Calculated properties

formula & space group & system & functional & average distance between the defect C atom and 2 neighboring O atoms [Å] \\
\hline
monoclinic hafnia & #14 & substitutional Y impurity at the Hf site next to a substitutional C impurity at the O site, q = +3, 3-coordinate O site, point group C1 & RPBE at r2SCAN's lattice & 1.300 \\